Simulation summary

*N$_2$H$_4$ → *NH$_2$NH + *H on CH$_2$CHCH$_2$*-precovered Ru(0001), 2.9 CH$_2$CHCH$_2$* nm⁻², in-plane cell area 1.02 nm² | r²SCAN+rVV10//rev-vdW-DF2 (remark: the same calculation in rev-vdW-DF2 missed its lab check on clean surfaces' barriers; any barrier to entering the layer is left out) | energy of the transition state relative to the gas-phase reactant: -0.52 eV
cubic yttrium(III) oxide, $\mathrm{Bi_{Y}}$, charge -3, spin 1/2, on the Y site with 6 O at a mean 2.28 Å, about C1 symmetry, nucleus: O with 3 Y at 2.20 to 2.26 Å and 1 Bi at 2.36 Å, 2.36 Å from the atom with the most spin | r²SCAN on HSE06 geometries (remark: this charge is never the stable one; in a test radical the isotropic part was over 25% off the all-electron value) | isotropic ¹⁷O hyperfine coupling a: -19.6 MHz | axial ¹⁷O hyperfine coupling b (A∥ = a + 2b): -8.11 MHz
reaction Ti(C$_6$H$_6$)* → Ti* + C$_6$H$_6$* on Si/Ti-terminated Ti$_5$Si$_3$(0001) | harmonic transition-state theory on r²SCAN+rVV10//rev-vdW-DF2 (remark: the same calculation in rev-vdW-DF2 missed its lab check on barriers; run without spin, with rev-vdW-DF2's change with spin added; the program warned about an electronic state) | log10 of the forward rate constant in s⁻¹ (200 °C): 1.2 | log10 of the forward rate constant in s⁻¹ (300 °C): 3.3 | log10 of the forward rate constant in s⁻¹ (400 °C): 4.7 | log10 of the backward rate constant in s⁻¹ (300 °C, per site at unit coverages): 7.4
antiparallel bilayer of GaSe-type AlSe on HfSe2 sliding from AbC AccA to AbC BaaB stacking, atomic planes listed from the bottom, A/B/C for anions, layers strained to share one in-plane unit cell | rev-vdW-DF2 (remark: not checked against measurements; sensitive to the choice of valence shells) | interlayer binding energy (in AbC AccA stacking): 17.99 meV/Å² | sliding barrier (out of AbC AccA stacking): 21.13 meV per unit cell | sliding barrier per area (out of AbC AccA stacking): 1.740 meV/Å² | sliding barrier (out of AbC BaaB stacking): 7.19 meV per unit cell | peak interlayer shear stress (out of AbC AccA stacking): 348 MPa
Mg substituting for Ni at the Σ3 (111)[1-10] symmetric tilt grain boundary in CsCl-type NiAl, 1.76 solute atoms per nm² | RPBE (remark: not checked against measurements) | segregation energy from the same sort of site in bulk NiAl (negative if bound) (most stable site): -0.33 eV
Nb$_5$B$_6$ in Cmmm, no. 65, with lattice parameters ordered a < b | r2SCAN (remark: not checked against measurements) | share of the Fermi surface area (open sheets): 72 % | share of the Fermi surface area (closed electron pockets): 28 %
P/Zn(0001) (single adatom) | r²SCAN+rVV10 | distance to the nearest Zn atom (at its lowest site): 2.27 Å | height above the clean surface's outermost atom (at its lowest site): 2.03 Å | Bader charge (at its lowest site): -0.67 e | magnitude of its Hirshfeld spin moment (at its lowest site): 0.00 μB | energy in the hcp hollow less that in the fcc hollow: -0.238 eV
amorphous Si$_3$N$_4$ substrate covered with NH$_2$ at 4.3 per nm² and NH at 4.3 per nm², etch step (*N)2(*NH)Si(NH2) + HF(g) + NH3(g) → (*N)(*NH)SiF(NH2) + *NH + NH3(g) (HF breaking the Si-N back bond (to *N), with NH3 as the proton's relay), Si center with Si-N distances of 1.71, 1.71, 1.81 and 1.85 Å before reaction, 1.81 Å bond cleaved, 1.16 nm² simulation cell | HSE06-D3(BJ)//r²SCAN+rVV10 (remark: its edge-sharing tetrahedra may be unusually reactive; one patch of a glass that a learned potential made; one site of one small amorphous model; the surface is metastable, as it has a lower form) | computed gap of the thin slab with its surface states (after the step, with any gaseous product gone): 4.67 eV | highest occupied level of the slab (after the step, with any gaseous product gone, relative to vacuum): -5.54 eV | lowest unoccupied level of the slab (after the step, with any gaseous product gone, relative to vacuum): -0.87 eV
MoF$_5$* → MoF$_4$* + F* over Si-terminated tetragonal MoSi$_2$(112) in the presence of 6.5 CH$_3$ per nm², in-plane cell area 1.24 nm² | harmonic transition-state theory on RPBE//rev-vdW-DF2 (remark: the layer has a lower arrangement that the search missed; the saddle has no imaginary mode on a rigid slab; the surface itself rearranges; the layer rearranges into a higher form than its reference, and a lower one may exist; may include a further rebuilding of the surface; may be too fast, as any rise to the separated fragments isn't counted) | log10 of the reaction probability per collision from the gas (300 °C, if the layer doesn't block it): -20.6
amorphous SiO$_2$ with 4.1 OH/nm², band of the bend of OH bonded to Si (the lower in wavenumber of 2 such; 2 modes per cell) at the reacting site before the step O-H* + O-HfCl3* → (O)2HfCl2* + HCl (earlier: HfCl4 binds at O-H and loses Cl as HCl), in-plane cell area of 1.5 nm² | r²SCAN+rVV10 (remark: such values missed their lab check in r2SCAN+rVV10; one small patch, and a learned potential made the glass) | harmonic wavenumber of the band's lowest mode: 871 cm-1 | harmonic wavenumber of the band's highest mode: 878 cm-1
amorphous In-Ga-Zn-O (In:Ga:Zn = 3:2:1), In atom (neighbours O at 2.04, 2.11, 2.23, 2.23 and 2.36 Å; H at 1.78 Å; nearest metal Ga at 3.09 Å; 1.78 Å from the defect) at interstitial H (charge -1; as H on metal; nearest metals In at 1.8 Å, In at 2.2 Å, Zn at 2.8 Å, In at 3.2 Å and Ga at 3.4 Å) | LAK on r²SCAN geometries (remark: such values missed their lab check, which had only other elements; a learned potential made the glass; usually not the lowest form at this charge; the sign means little, as η is near 1) | quadrupole coupling C_Q of ¹¹⁵In: -272 MHz | field-gradient asymmetry η: 1
interstitial oxygen near the interface between amorphous Al$_2$O$_3$ and the underlying amorphous In$_3$GaZn$_2$O$_8$, interface 1, 2.4 Å into a-In$_3$GaZn$_2$O$_8$, bonds to 2 Ga + 1 O (q = +2) and to 2 Ga + 1 Zn (q = -2) | TASK (remark: one site in one model; the glass itself may hold the carrier; the defect moves or rebonds away from this site; not converged with the cell's size; its depth differs with its charge; the same calculation in HSE06 missed its lab check) | transition level above valence band of amorphous In3GaZn2O8 (0/-2): 0.32 eV
interstitial carbon near the interface between amorphous Al$_2$O$_3$ and the underlying amorphous InGaZnO$_4$, 0.8 Å into the amorphous InGaZnO4 from interface 1, bonded to 1 Ga + 1 O at charge +2 | TASK (remark: one site in one model; shallow levels aren't counted) | stable charge across the gap of amorphous InGaZnO4: 2 e
step c-[CH$_2$CH$_2$CH$_2$CHCHCH](ad) → chd(ad) + H(ad) on the (100) facet of Rh, chd: 1,3-cyclohexadiene | harmonic transition-state theory on r²SCAN+rVV10//rev-vdW-DF2 (remark: the same calculation in rev-vdW-DF2 missed its lab check on barriers) | log10 of the forward rate constant in s⁻¹ (200 °C): 11.4 | log10 of the forward rate constant in s⁻¹ (300 °C): 11.7 | log10 of the forward rate constant in s⁻¹ (400 °C): 11.9 | log10 of the backward rate constant in s⁻¹ (300 °C, per site at unit coverages): 6.6
amorphous In-Ga-Zn oxide (In:Ga:Zn = 2:3:1), O atom (bonded to 2 In, 1 Ga and 1 Zn; 3.70 Å from the defect) at interstitial H (charge +1; as a hydroxyl; nearest metals Ga at 2.5 Å, In at 2.6 Å, In at 2.6 Å, In at 2.8 Å and Zn at 3.2 Å) | HSE06 on r²SCAN geometries (remark: such values missed their lab check; a learned potential made the glass; includes a lasting rearrangement of the glass) | quadrupole coupling C_Q of ¹⁷O: 2.27 MHz
Si$_{0.5}$Ge$_{0.5}$(100)-(2×1) surface, each dimer atom capped by one F, etch step H(g) → H (on its neighbour Si), with the surface's Ge-Si parted (the first reaction of H• near the Ge-Si back bond of (*Si)2(*SiF)GeF), near the site: one Si atom starts bonded to Si at 2.35, Ge at 2.39, Ge at 2.40, Ge at 2.40 Å, 1.22 nm² cell | r²SCAN+rVV10 (remark: one random arrangement of the alloy) | length of the new Si-H bond in the product: 1.51 Å
disilicon dinitride oxide in Cmc2$_1$, no. 36, $\mathrm{P_{Si}}$-$\mathrm{P_{Si}}$ pair, charge -1, spin 1/2, about C1 symmetry, nucleus: O with 2 Si at 1.62 Å, 3.16 Å from the atom with the most spin | HSE06 (remark: this charge is never the stable one) | isotropic ¹⁷O hyperfine coupling a: -15.3 MHz | axial ¹⁷O hyperfine coupling b (A∥ = a + 2b): -3.48 MHz | quadrupole coupling eQVzz/h of ¹⁷O: -5.54 MHz | field-gradient asymmetry η: 0.27 | net spin on the atom (in its Voronoi cell): 0.038 electrons | net s spin on the atom (in its PAW sphere): 0.002 electrons
wurtzite GaN in P63mc, Li on Ga's site next to Mg on Ga's site, net spin 2 μB at charge +1 and 1 μB at charge 0 | HSE06 (remark: the same atoms are lower as another defect) | mass-weighted displacement ΔQ between the charge states (+1/0): 2.16 amu^½ Å | largest displacement of an atom between the charge states (+1/0): 0.13 Å
bare monoclinic ZrO$_2$(001) substrate, ordered monolayer of the phosphonic acid C18H39O3P (R-PO(OH)2 → RPO3H* + H*, R = octadecyl, H* on a surface anion), molecules packed at 2.48 per nm², 2 to a cell | BEEF-vdW on rev-vdW-DF2 geometries (remark: this kind of calculation missed its lab check; such changes were mostly too negative; the surface may rebuild to a lower form; protons moved, so the layer isn't quite the equation's product; includes a rearrangement of the surface) | change in work function on coating (the step in the vacuum level, with no band bending): -1.43 eV
normal As-As bond with an extra O atom near the Al$_2$O$_3$/In$_{0.5}$Ga$_{0.5}$As(001) interface with As termination, in the In$_{0.5}$Ga$_{0.5}$As, 1.2 Å away from interface 1 with Al$_2$O$_3$, top (001) face, arsenic termination | TASK (remark: one site in one model; one charge is only metastable; includes a wider rearrangement of the stack; the same calculation in HSE06 missed its lab check) | transition level above valence band of In0.5Ga0.5As (+1/0): -0.10 eV
OH-terminated Si(111) (one OH per top Si) with 7.8 OH per nm² replaced by Cl, removal of one surface atom as SiCl(g), surface area of 1.15 nm² per cell | r²SCAN+rVV10 (remark: not checked against measurements; an upper bound) | removal energy (at the easiest site found, with any ligands taken from the surface): 6.27 eV
amorphous In-Ga-Zn oxide (In:Ga:Zn = 4:1:1), O atom (bonded to 3 In and 1 Zn at 2.15 to 2.24 Å), defect-free, quenched sample 6 | r2SCAN (remark: such values missed their lab check; a learned potential made the glass) | quadrupole coupling C_Q of ¹⁷O: -0.93 MHz | field-gradient asymmetry η: 0.43
hydroxylated m-HfO$_2$($\bar{1}$11) slab with 2.3 singly coordinated and 2.3 bridge-bonded OH groups per nm² of surface, surface Hf atom (bonded to 6 O, and to N of the adsorbate; 1.8 Å below the adsorbate-free surface's top heavy atom) beside intact adsorbed HNEtMe, adsorbed at a surface density of 0.76 × 10¹⁴ per cm² | PBEsol ΔSCF on r²SCAN+rVV10 geometries (remark: its lab check passed, but had no case like this; less sure for a transition metal in a compound) | core-level Hf 4f7/2 binding-energy shift (relative to the substrate's own line): 0.13 eV
nitrided SiO2 on 4H-SiC(11-20), interstitial H (charge -1; 3.7 Å into the 4H-SiC from the interface; nearest its centre are H at 0.0 Å, Si at 1.7 Å and Si at 1.8 Å) in a stack | PBEsol on HSE06 geometries (remark: atoms' shifts narrowly missed their lab check; one small model of the interface) | initial-state Si 2p binding-energy shift caused by the defect (one atom 1.7 Å from the defect's centre): -0.53 eV | initial-state Si 2p binding-energy shift caused by the defect (one atom 1.8 Å from the defect's centre, the lower in value of 2 sorts there): -0.55 eV | initial-state Si 2p binding-energy shift caused by the defect (mean over 2 atoms 1.8 Å from the defect's centre, the higher in value of 2 sorts there): -0.48 eV | initial-state C 1s binding-energy shift caused by the defect (mean over 4 atoms 2.2 Å from the defect's centre, the lower in value of 2 sorts there): -0.62 eV | initial-state C 1s binding-energy shift caused by the defect (one atom 2.2 Å from the defect's centre, the higher in value of 2 sorts there): -0.58 eV | initial-state C 1s binding-energy shift caused by the defect (one atom 2.3 Å from the defect's centre): -0.55 eV
amorphous InZnO_x (In/Zn = 1/5), O atom (bonded to 4 Zn; 3.10 Å from the defect) at an O vacancy (charge 0; the missing O was bonded to 4 Zn; nearest metals Zn at 1.6 Å, Zn at 1.7 Å, Zn at 1.8 Å, Zn at 2.5 Å and In at 3.0 Å) | LAK on r²SCAN geometries (remark: such values missed their lab check; a learned potential made the glass; it may ionize in a larger cell) | quadrupole coupling C_Q of ¹⁷O: 3.44 MHz
α-aluminium oxide in R$\bar{3}$c, no. 167, $\mathrm{Y_{Al}}$-$\mathrm{Zn_{Al}}$ pair, charge +1, spin 1, about C1 symmetry, nucleus: O with 4 Al at 1.86 to 2.00 Å, 4.7 Å from the atom with the most spin | r²SCAN on HSE06 geometries | quadrupole coupling eQVzz/h of ¹⁷O: 1.22 MHz | net spin on the atom (in its Voronoi cell): 0.084 electrons
molybdenum phosphide in P$\bar{6}$m2, no. 187, $\mathrm{C_{i}}$ diffusion, highest-energy transition state of (001) in-plane migration, C with 2 P and 2 Mo neighbors | r2SCAN | shortest C-P distance: 1.87 Å | shortest C-Mo distance: 1.90 Å | distance of C from the nearest ideal Mo site: 1.62 Å | length of C's hop: 1.86 Å
amorphous In-Ga-Zn-O (In:Ga:Zn = 1:4:1), O atom (bonded to 1 In, 2 Ga and 1 Zn at 1.92 to 2.28 Å), quenched sample no. 7, free of defects | HSE06 on r²SCAN geometries (remark: such values missed their lab check; a learned potential made the glass; the sign means little, as η is near 1) | quadrupole coupling C_Q of ¹⁷O: -2.39 MHz
single Ti adatom at a square-microfacet (A-type) step on the Cu(111) surface | transition-state theory on RPBE with r²SCAN+rVV10's prefactor (remark: the same calculation in r2SCAN+rVV10 missed its lab check on barriers; the adatom is metastable, as it's lower once it enters or rearranges the surface) | rate per path of descending the step by a hop (25 °C): 0.027 s⁻¹ | rate per path of descending the step by a hop (100 °C): 16 s⁻¹ | rate per path of descending the step by a hop (250 °C): 23000 s⁻¹ | rate per path of descending the step by a hop (400 °C): 1.3e+06 s⁻¹
the reaction MoCl4* + SiCl3* → MoCl3* + SiCl4* on Si-terminated Mo5Si3(110) | harmonic transition-state theory on rev-vdW-DF2 (remark: this method missed its lab check on barriers; a bond is so stretched that an adsorbate may be little more than its pieces; close to its periodic image, so may depend on the cell's size; the barrier may be far too high, as the path may not begin at the reactant's lowest pose; the path's real top is probably higher; only an estimate, as no saddle converged) | log10 of the forward rate constant in s⁻¹ (200 °C, per site at unit coverages): -7.2 | log10 of the forward rate constant in s⁻¹ (300 °C, per site at unit coverages): -3.7 | log10 of the forward rate constant in s⁻¹ (400 °C, per site at unit coverages): -1.2
amorphous In-Zn oxide (In:Zn = 5:1), O atom (neighbours In at 2.17 Å (which has 6 O), In at 2.19 Å (5 O), In at 2.25 Å (5 O), In at 2.41 Å (6 O); 1.79 Å from the defect) at an O vacancy (charge +2; the missing O was bonded to 4 In; nearest metals In at 2.1 Å, In at 2.2 Å, In at 2.3 Å, In at 2.3 Å and In at 3.4 Å), 1 eV broadening, energy scale calibrated to ZnO's measured peak | r²SCAN with a full core hole (remark: not checked against measurements; a learned potential made the glass; includes a lasting rearrangement of the glass) | peak cross-section of the O K-edge absorption (1st of 2 peaks): 1.24 Mb | peak cross-section of the O K-edge absorption (2nd of 2 peaks): 0.71 Mb
ZnMgSe$_2$ in P$\bar{4}$m2, no. 115, $\mathrm{P_{i}}$, alloy with ordered site occupancies | r²SCAN+rVV10 with HSE06 band edges (remark: a lower state may be missing; a further charge may be stable) | lowest stable charge: -1 e